{"formula": "*CH3CH2C(O)CHCHCHCH → *CH3CH2C(O)CCHCHCH + *H over Co(0001)", "xc": "rev-vdW-DF2", "stretched C-H bond length in the TS geometry (bond breaking) [angstrom]": 1.67, "imaginary frequency of the transition state (magnitude, rigid slab) [cm^-1]": 841, "q_Bader(ads) at the TS [e]": -1.36, "ΔE_ZPE‡ for the forward reaction [eV]": -0.16}
{"formula": "wurtzite CoO(0001) with 5.7 bridging OH per nm² (a model of cobalt's native oxide)", "case": "tetrakis(dimethylamido)hafnium adsorbed on a full inhibitor layer of aniline (bound by aniline + OH* → C6H6N* + H2O; 3.6 per nm²), less one molecule per cell,, 1.40 nm² cell, gas at 10 Pa", "xc": "transition-state theory on HSE06-D3(BJ)//r2SCAN+rVV10", "remark": "not checked against measurements; with estimated vibrations", "log10 of the equilibrium fractional coverage by the intact molecule at 250 °C, ignoring reactions": -5.5}
{"formula": "aluminum(III) oxide", "case": "O recoil, corundum lattice, 190-atom box at 0 K, struck atom with 4 bonds to Al, knock-on direction tilted roughly 3° from [11-20], 24° from heading straight at a bonded atom, O atom 4.8 Å ahead lying 0.2 Å off the initial line of flight", "xc": "r2SCAN molecular dynamics", "remark": "this method missed its lab check in oxides; from the kinematics of one head-on collision with a free atom", "E_min of Xe ions to transfer Ed (any surviving defect) [eV]": 106, "threshold electron energy for any lasting knock-on damage [keV]": 242}
{"formula": "aqueous cleavage of the Si-O bond of Si(CH3)3-OSiH3 (a cluster model of a low-k organosilicate) by HO2⁻ (keeping its O-O bond)", "case": "associative attack at 1 molar etchant, with 3 more water molecules included explicitly", "xc": "B3LYP-D4/C-PCM", "remark": "this method missed its lab check", "increase in Gibbs energy at 25 °C across the pair of points setting the barrier in ωB97M-V [kJ/mol]": 78.2}